We ran DFT (r2SCAN) on a (213)-oriented Cu2SCl surface (I-42d, No. 122) and found that its surface formation energy is 0.36 J m⁻².
When the (11-20) surface of Tc3H (R-3c) is calculated with DFT (r2SCAN), the surface formation energy is 2.69 J m⁻².
When a (001)-oriented MgGa2SiAs4 surface (I-42m, No. 121) is calculated with DFT (r2SCAN), the surface formation energy is 0.86 J m⁻².
When a (101)-oriented Cd2Sb2O4IBr surface (Pm, No. 6) is calculated with r²SCAN+rVV10, the surface formation energy is 0.34 J m⁻².
When a (01-12)-oriented ZnSi2Se surface (R3m, No. 160) is calculated with DFT (r2SCAN) (remark: may be polar), the surface formation energy is 1.00 J m⁻².
When a (10-14)-oriented LaBiFe2O6 surface (R3, No. 146) is calculated with r²SCAN+U (remark: may be polar), the surface formation energy is 1.24 J m⁻².
When a (100)-oriented Tl2SiO3 surface (Cmc21, No. 36) is calculated with DFT (r2SCAN), the surface formation energy is 0.07 J m⁻².
We ran DFT (r2SCAN) on a (40-1)-oriented Ca5Sm2Rh surface (C2/m, No. 12) and found that its surface formation energy is 0.50 J m⁻².
When the (11-1) surface of La2In2BiSb3 (Pm) is calculated with r²SCAN+rVV10, the surface formation energy is 0.79 J m⁻².
We ran r²SCAN+rVV10 on the (10-12) surface of KSnSb (P63mc) (remark: may be polar) and found that its surface formation energy is 0.56 J m⁻².
We ran DFT (r2SCAN) on the (100) surface of ScTi4C4O (P42/m) and found that its surface formation energy is 1.95 J m⁻².
We ran DFT (r2SCAN) on a (110)-oriented MgGaAlO4 surface (P4122, No. 91) and found that its surface formation energy is 1.32 J m⁻².
When the (010) surface of K2InAlSn4 (Cc) is calculated with r²SCAN+rVV10, the surface formation energy is 0.70 J m⁻².
We ran r²SCAN+D3 on the (311) surface of Ba2CdTaO6 (Fm-3m) and found that its surface formation energy is 1.13 J m⁻².
When a (230)-oriented LiAl2NbN4 surface (Pmn21, No. 31) is calculated with DFT (r2SCAN), the surface formation energy is 1.78 J m⁻².
When a (001)-oriented MgSi5P2 surface (P-4m2, No. 115) is calculated with r²SCAN+rVV10, the surface formation energy is 1.27 J m⁻².
When the (100) surface of LaMgSb2 (Pbcm) is calculated with r²SCAN+rVV10, the surface formation energy is 0.70 J m⁻².
We ran DFT (r2SCAN) on a (023)-oriented Ti3AlN surface (Cmcm, No. 63) and found that its surface formation energy is 2.25 J m⁻².
We ran r²SCAN+rVV10 on a (110)-oriented Ag2AuTaTe4 surface (P-42m, No. 111) and found that its surface formation energy is 0.52 J m⁻².
When a (310)-oriented Ag3Sn3Ge2P6 surface (I-43m, No. 217) is calculated with r²SCAN+rVV10 (remark: perhaps lowered by a distortion), the surface formation energy is 0.94 J m⁻².
When a (103)-oriented ZnGa2GeN4 surface (I-42m, No. 121) is calculated with DFT (r2SCAN), the surface formation energy is 2.39 J m⁻².
We ran r²SCAN+rVV10 on a (103)-oriented BSBr surface (P212121, No. 19) and found that its surface formation energy is 0.14 J m⁻².
When a (111)-oriented Ag2ZnSnTeS3 surface (Cm, No. 8) is calculated with r²SCAN+rVV10, the surface formation energy is 0.53 J m⁻².
When a (110)-oriented AlNbO4 surface (I41md, No. 109) is calculated with DFT (r2SCAN), the surface formation energy is 1.07 J m⁻².